Computed values

formula; space group; system; lab value; method; remark; formation energy [eV per atom]
GePb₃C₃Sn; Amm2; -; -; DFT (r2SCAN); -; 1.15
TiNb₂CN₂; Cm; -; -; rev-vdW-DF2; doubtful: it includes the strain energy of another functional's geometry; -1.06
SbSe₅; P2/m; -; -; DFT (r2SCAN); -; 0.01
B₄PAsSb₂; I-42m; -; -; DFT (r2SCAN); -; 0.11
YHfB₄; P6/mmm; 1 + 1 superlattice; -; SCAN; -; -0.85
In₃B₂P₂Sb₃; R3m; -; -; optB88-vdW; doubtful: it includes the strain energy of another functional's geometry; 0.38
Pt₂CuAl₆; P-3m1; -; -; r2SCAN+SOC; -; -0.71
Hg2CdZnO4; I-42m; -; -; hybrid DFT (HSE06); -; -0.68
MgIn₂SnAs₄; I-42m; -; -; SCAN; doubtful: it includes the strain energy of another functional's geometry; -0.35
In₃P₂; P-3m1; -; -; hybrid DFT (HSE06); -; 0.06
alpha-HgS; -; -; formation enthalpy = -58.2 kJ/mol, or -0.302 eV/atom (α (cinnabar), 298 K); DFT (LDA); -; -0.28
Cs₂Rb₂KNa₃S₄; Fmm2; -; -; DFT (r2SCAN); -; -1.27